Simulation summary

r2SCAN+rVV10 gives glassy Ga22.2Mg13.3Zn8.9O55.6 (remark: a learned potential made the glass) a volumetric mass density of 4.716 g/cm3, an elastic modulus of 112 GPa, a mean cationic coordination number ⟨CN⟩ of 4.56, a bond length (mean) of 1.952 Å and an energy of formation of -2.16 eV per atom.

r2SCAN+rVV10 predicts that glassy Zn25.4Sn13.6Al3.4O57.6 (remark: a learned potential made the glass) has a volumetric mass density of 5.787 g/cm3, an elastic modulus of 114 GPa, a mean cationic coordination number ⟨CN⟩ of 4.80, a bond length (mean) of 2.004 Å and an energy of formation of -1.78 eV per atom.

r2SCAN meta-GGA gives glassy Al–Si–O–N (32.4 at.% Al, 8.1 at.% Si, 48.8 at.% O and 10.7 at.% N) (remark: a learned potential made the glass) a DC dielectric constant of 8.68.

r2SCAN with HSE06's shift gives glassy B20.5Al12Si6.2O61.2 (remark: a learned potential made the glass) a calculated optical band gap (Tauc) of 7.03 eV and a refractive index n at λ = 633 nm of 1.529.

r2SCAN with HSE06's shift gives amorphous Hf78Y22 oxide (remark: a learned potential made the glass) a calculated optical band gap (Tauc) of 5.46 eV and a refractive index n at λ = 633 nm of 2.057.

r2SCAN+rVV10 gives amorphous Hf66Al24Sc10 oxide (remark: a learned potential made the glass) a volumetric mass density of 7.804 g/cm3, an elastic modulus of 160 GPa, a mean cationic coordination number ⟨CN⟩ of 6.02, a bond length (mean) of 2.054 Å and an energy of formation of -3.63 eV per atom.

r2SCAN+rVV10 predicts that glassy Si27.3Ti6O66.7 (remark: a learned potential made the glass) has a volumetric mass density of 2.422 g/cm3, an elastic modulus of 64.0 GPa, a mean cationic coordination number ⟨CN⟩ of 4.07, a bond length (mean) of 1.658 Å and an energy of formation of -3.02 eV per atom.

r2SCAN with HSE06's shift predicts that amorphous Hf66Nb20Si14 oxide (remark: a learned potential made the glass) has a calculated optical band gap (Tauc) of 4.44 eV and a refractive index n at λ = 633 nm of 2.029.

r2SCAN with HSE06's shift gives glassy GeSeS (atomic ratio Ge:Se:S = 9:67:24) (remark: a learned potential made the glass) a refractive index n at λ = 1550 nm of 2.406.

r2SCAN with HSE06's shift gives glassy GeTeSe (atomic ratio Ge:Te:Se = 33:38:29) (remark: a learned potential made the glass) a refractive index n at λ = 1550 nm of 3.400.

r2SCAN+rVV10 predicts that glassy GeSbSe (atomic ratio Ge:Sb:Se = 25:7:68) (remark: a learned potential made the glass) has a volumetric mass density of 4.321 g/cm3, an elastic modulus of 15.2 GPa, a ⟨CN⟩ of 2.58, a bond length (mean) of 2.421 Å and an energy of formation of -0.181 eV per atom.

r2SCAN with HSE06's shift gives glassy GeSbSe (atomic ratio Ge:Sb:Se = 49:18:33) (remark: a learned potential made the glass; this method failed a lab check: Tauc gap, between like materials) a calculated optical band gap (Tauc) of 0.354 eV.

r2SCAN meta-GGA predicts that glassy Sn24.8Ge5.4Ga3.7O66 (remark: a learned potential made the glass) has a DC dielectric constant of 13.3.

r2SCAN meta-GGA gives amorphous Hf83Ti9Ta8 oxide (remark: a learned potential made the glass) a DC dielectric constant of 19.0.

r2SCAN+rVV10 predicts that glassy Si18.8B12.2P3.8O65.3 (remark: a learned potential made the glass) has a volumetric mass density of 2.129 g/cm3, an elastic modulus of 45.2 GPa, a mean cationic coordination number ⟨CN⟩ of 3.67, a bond length (mean) of 1.537 Å and an energy of formation of -2.74 eV per atom.

r2SCAN with HSE06's shift predicts that glassy Hf25.5Al6.5Si2.4O65.6 (remark: a learned potential made the glass) has a calculated optical band gap (Tauc) of 5.49 eV and a refractive index n at λ = 633 nm of 2.004.

r2SCAN with HSE06's shift gives glassy La–Zr–O–N (37 at.% La, 7.1 at.% Zr, 28.5 at.% O and 27.4 at.% N) (remark: a learned potential made the glass) a calculated optical band gap (Tauc) of 2.60 eV and a refractive index n at λ = 633 nm of 2.482.

r2SCAN meta-GGA predicts that glassy Si18.8Al17.4O63.8 (remark: a learned potential made the glass) has a calculated E_gap (incl. tail states) of 4.68 eV.

r2SCAN meta-GGA gives amorphous Mg50Si36Y14 oxide (remark: a learned potential made the glass) a ΔEf of -3.062 eV per atom.

r2SCAN+rVV10 gives glassy GeTeSeS (atomic ratio Ge:Te:Se:S = 31:28:22:19) (remark: a learned potential made the glass) a volumetric mass density of 4.342 g/cm3, an elastic modulus of 18.1 GPa, a ⟨CN⟩ of 2.62, a bond length (mean) of 2.442 Å and an energy of formation of -0.122 eV per atom.

r2SCAN+rVV10 gives glassy SiC1.081N0.622 (ρ = 2.770 g/cm³) (remark: a learned potential made the glass) an elastic modulus of 255 GPa, a ⟨CN⟩ of 3.52, a bond length (mean) of 1.767 Å, an energy of formation of -0.136 eV per atom and a pressure of -2.8 GPa.

a learned potential predicts that amorphous Sb25S75 has a volumetric mass density of 3.398 g/cm3 and a number of atoms per unit volume of 37.56 atoms/nm³.

r2SCAN meta-GGA gives glassy SiB:H (11 at.% Si, 56 at.% B and 33 at.% H, ρ = 1.923 g/cm³) (remark: a learned potential made the glass) a DC dielectric constant of 9.57.

r2SCAN with HSE06's shift gives glassy GeSbSe (atomic ratio Ge:Sb:Se = 7:22:71) (remark: a learned potential made the glass) a refractive index n at λ = 1550 nm of 2.984.

r2SCAN with HSE06's shift predicts that amorphous Ge31Sb22Se47 (remark: a learned potential made the glass; this method failed a lab check: Tauc gap, between like materials) has a calculated optical band gap (Tauc) of 0.652 eV.

r2SCAN with HSE06's shift gives amorphous Si67La27Zn6 oxide (remark: a learned potential made the glass) a refractive index n at λ = 633 nm of 1.663.

r2SCAN+rVV10 predicts that glassy Hf21.5Al8.9Sr6.7O63 (remark: a learned potential made the glass) has a volumetric mass density of 7.184 g/cm3, an elastic modulus of 122 GPa, a mean cationic coordination number ⟨CN⟩ of 5.99, a bond length (mean) of 2.163 Å and an energy of formation of -3.56 eV per atom.

r2SCAN+rVV10 predicts that glassy GeAsSbSe (atomic ratio Ge:As:Sb:Se = 5:31:7:57) (remark: a learned potential made the glass) has a volumetric mass density of 4.528 g/cm3, an elastic modulus of 16.2 GPa, a ⟨CN⟩ of 2.50, a bond length (mean) of 2.462 Å and an energy of formation of -0.0812 eV per atom.

r2SCAN with HSE06's shift predicts that glassy Si–Al–O–N (26.6 at.% Si, 14.3 at.% Al, 27.8 at.% O and 31.3 at.% N) (remark: a learned potential made the glass) has a calculated optical band gap (Tauc) of 4.94 eV and a refractive index n at λ = 633 nm of 1.826.

r2SCAN with HSE06's shift gives glassy Hf–Si–O–N (32.1 at.% Hf, 3.2 at.% Si, 53.1 at.% O and 11.7 at.% N) (remark: a learned potential made the glass) a calculated optical band gap (Tauc) of 4.06 eV and a refractive index n at λ = 633 nm of 2.178.

a learned potential gives glassy AsTeSe (atomic ratio As:Te:Se = 23:40:37) a volumetric mass density of 4.940 g/cm3, a number of atoms per unit volume of 30.51 atoms/nm³ and a ⟨r⟩ of 2.298.

r2SCAN+rVV10 predicts that glassy Hf20.1W9.9O70 (remark: a learned potential made the glass) has a volumetric mass density of 7.702 g/cm3, an elastic modulus of 87.2 GPa, a mean cationic coordination number ⟨CN⟩ of 5.85, a bond length (mean) of 2.023 Å and an energy of formation of -3.11 eV per atom.